Calculated properties

We ran r²SCAN on the (101) V9InSn2 surface (P4_2/mmc) and found that its surface energy is 2.0 J/m2.
When the (100) surface of Ag2BiIO6 (C2/m) is calculated with r2SCAN+rVV10, the surface energy is 0.9 J/m2.
When the (0001) MnNi2Ga3 surface (P-3m1) is calculated with r²SCAN (remark: perhaps lowered by a distortion), the surface energy is 1.1 J/m2.
When the (11-21) dilithium oxide surface (P-6) is calculated with r²SCAN (remark: perhaps lowered by a distortion), the surface energy is 0.7 J/m2.
We ran r²SCAN on the (20-25) Ti4Mo2Fe7 surface (R-3m) and found that its surface energy is 2.7 J/m2.
We ran r2SCAN+rVV10 on the (10-10) Tl4In2Se5 surface (P31m) and found that its surface energy is 0.4 J/m2.
When the (0001) surface of Na2Mg3Pb2 (R-3m) is calculated with r²SCAN, the surface energy is 0.2 J/m2.
We ran r²SCAN on the (10-2) Mg3MoN4 surface (C2) and found that its surface energy is 1.2 J/m2.